First-principles data

Formula, Symmetry, System, Theory, C33 [GPa], C44 [GPa], Strain energy [meV per atom], Mean in-plane stress (negative in compression) [GPa], Hill-averaged Poisson ratio, Aggregate compressional wave velocity VP [km/s]
ScAlN2, P-4m2, -2.4% biaxial strain in the (001) plane, DFT (PBEsol), 280.2, 55.85, 8.841, -4.984, 0.379, 8.444